{"formula": "Y5SbTe4", "sg": "I4/mmm", "xc": "r²SCAN+rVV10, harmonic", "root-mean-square displacement of Te along one axis at 298 K by r2SCAN with dispersion forces [Å]": 0.1027}
{"formula": "tetragonal zinc aluminum telluride (ZnAl2Te4)", "sg": "I-4", "xc": "r²SCAN+rVV10, harmonic", "root-mean-square displacement of Te along one axis at 298 K by r2SCAN with dispersion forces [Å]": 0.1077}
{"formula": "zinc telluride (ZnTe)", "xc": "r²SCAN+rVV10, harmonic", "root-mean-square displacement of Te along one axis at 298 K by r2SCAN with dispersion forces [Å]": 0.1035}
{"formula": "Tb5ZnTe4", "sg": "I4/m", "xc": "r²SCAN+rVV10, harmonic", "root-mean-square displacement of Te along one axis at 298 K by r2SCAN with dispersion forces [Å]": 0.0894}